compound, space group, method, result
CuNiO4V, P-1, r2SCAN+U, theoretical density 3.99 g/cm3; energy relative to competing phases 42 meV atom⁻¹
As2CdN2Th2Zn, R3m, r2SCAN+rVV10, shear modulus of elasticity 47 GPa; modulus of elasticity 121 GPa